DFT results

When Al1 Cu1 I4 [C2/m] is calculated with optB86b-vdW, the theoretical smallest direct gap is 0.709 eV.

When a Bi dopant on a Sn site (Bi$_{Sn}$) (next to 1 Ge and 3 Si) in ordered Sn$_{0.5}$Ge$_{0.25}$Si$_{0.25}$ [R3m] (substitution level 1/14) is calculated with PET-OMat-S (machine-learned potential), the substitution energy is 0.77 eV.